Simulation summary

HSE06 predicts that intermetallic Ca3Pt4Ga2 (0 0 1) [C2/m] (16.9 Å thick film) (remark: doubtful: it includes the strain energy of another functional's geometry) has a surface energy of 1.0 J/m².